crystal & space group & system & theory & remark & Voronoi spin population of the atom [electrons] \\
\hline
o-hafnia & Pca2$_1$ & La substituting for Hf, charge 0, spin 1/2, about C1 symmetry, nucleus: Hf with 7 O at 2.04 to 2.25 Å, 3.13 Å from the atom with the most spin & PBEsol on HSE06 geometries & a lower, rearranged state exists; the electron may be partly the host's own & -0.004 \\